When the yttrium copper palladium oxide YCu3Pd4O12 (Im-3) is calculated with r²SCAN+U, the mean Y Bader volume is 11.9 Å3, the mean Cu Bader volume is 10.1 Å3, the mean Pd Bader volume is 10.9 Å3 and the mean O Bader volume is 10.4 Å3.
We ran r2SCAN on W3NiRh4 (I4/mmm) and found that its mean W Bader volume is 13.7 Å3, its mean Ni Bader volume is 10.9 Å3 and its mean Rh Bader volume is 15.0 Å3.